orthorhombic Ag5CuSn2 (space group Pmm2), under biaxial strain of -1% in the (010) plane
functional: DFT-PBE
longest distance from Cu to its first shell of neighbours: 3.008 Å
strain normal to the (010) plane: 1.143 %

CuZr (space group Cmcm), -3% biaxial strain in the (100) plane
functional: DFT-r2SCAN
longest distance from Cu to its first shell of neighbours: 3.382 Å
strain normal to the (100) plane: 4.494 %

monoclinic Ag2CuSn (space group P21/m), ε_[001] = -0.5%, uniaxial
functional: DFT-PBEsol
longest distance from Cu to its first shell of neighbours: 3.010 Å
mean transverse strain: 0.227 %

monoclinic Cu6Sn5, under biaxial strain of +3% in the (001) plane
functional: DFT-r2SCAN
longest distance from Cu to its first shell of neighbours: 2.916 Å
strain normal to the (001) plane: -2.347 %

monoclinic Ni3AuCu2Sn2 (space group Pm), under biaxial strain of -1.2% in the (001) plane
functional: DFT-PBEsol
longest distance from Cu to its first shell of neighbours: 2.999 Å
strain normal to the (001) plane: 2.003 %

monoclinic Cu2NiSn (space group Pm), ε_[100] = +1%, uniaxial
functional: DFT-PBEsol
longest distance from Cu to its first shell of neighbours: 2.892 Å
mean transverse strain: -0.345 %

monoclinic Ag3Cu3Sn2 (space group Pm), under biaxial strain of -2% in the (001) plane
functional: DFT-PBEsol
longest distance from Cu to its first shell of neighbours: 3.050 Å
strain normal to the (001) plane: 3.010 %

CuCrO2 (space group C2/m), -0.5% biaxial strain in the (001) plane
functional: DFT-PBEsol
longest distance from Cu to its first shell of neighbours: 1.841 Å
strain normal to the (001) plane: 0.308 %

CoCu (space group Cmmm), at 10 GPa
functional: DFT-PBEsol
longest distance from Cu to its first shell of neighbours: 2.849 Å
change in volume: -4.431 %

orthorhombic CoCu3 (space group Cmmm), under biaxial strain of +1.5% in the (001) plane
functional: DFT-PBEsol
longest distance from Cu to its first shell of neighbours: 2.559 Å
strain normal to the (001) plane: -0.945 %

triclinic CuWO4 (space group P-1), under biaxial strain of +3% in the (010) plane
functional: DFT-PBE
longest distance from Cu to its first shell of neighbours: 2.066 Å
strain normal to the (010) plane: -1.751 %

orthorhombic PtAgCuAl (space group Pmmm), at a pressure of 3 GPa
functional: DFT-PBEsol
longest distance from Cu to its first shell of neighbours: 2.797 Å
change in volume: -1.702 %

CuAl5 (space group Pmmn), at 4.5 GPa
functional: DFT-r2SCAN
longest distance from Cu to its first shell of neighbours: 2.792 Å
change in volume: -4.224 %

orthorhombic Co5Cu3 (space group Fmm2), under biaxial strain of -1% in the (010) plane
functional: DFT-PBEsol
longest distance from Cu to its first shell of neighbours: 2.517 Å
strain normal to the (010) plane: 0.630 %